Calculated properties

When Fe6Al3InSi6 (P1, No. 1) is calculated with r²SCAN, the ΔH_mix relative to Fe3Al2Si3 (P-1) and Fe3In2Si3 (P-1) is -3.167 meV atom⁻¹.